Calculated properties

ordered AgCl₀.₈Br₀.₂ (C2/m), biaxial ε∥ = -3%, (001) plane by GGA-PBEsol -> maximum first-shell bond length around bromine 2.817 angstrom, ε⊥ (normal to the (001) plane) 4.632 %
Ni₂OSBr₂ (Pmm2), at 1.5 gigapascals by rev-vdW-DF2 -> maximum first-shell bond length around bromine 2.409 angstrom, ΔV/V -4.111 %
In2PBr (Pmn21), -1.5% uniaxial strain along [100] by PBE+D3(BJ) -> maximum first-shell bond length around bromine 2.751 angstrom, mean lateral strain ε_lat 0.431 %
ZnN₄H₈Br₂ (C2/m), biaxial ε∥ = -1%, (001) plane by r²SCAN -> maximum first-shell bond length around bromine 2.529 angstrom, ε⊥ (normal to the (001) plane) 0.501 %
MnBr₂ (manganese(II) bromide) (C2/m), biaxial ε∥ = +1.6%, (001) plane by r²SCAN+rVV10 -> maximum first-shell bond length around bromine 2.701 angstrom, ε⊥ (normal to the (001) plane) -1.138 %
TiF₂Br₂ (Cmmm), biaxial ε∥ = +1%, (010) plane by PBE+D3(BJ) -> maximum first-shell bond length around bromine 2.401 angstrom, ε⊥ (normal to the (010) plane) -0.219 %
CuAsBr₄ (C2/m), at 1.5 gigapascals by PBE+D3(BJ) -> maximum first-shell bond length around bromine 2.743 angstrom, ΔV/V -6.451 %
Li5Cl4Br (Immm) by GGA-PBEsol -> maximum first-shell bond length around bromine 2.663 angstrom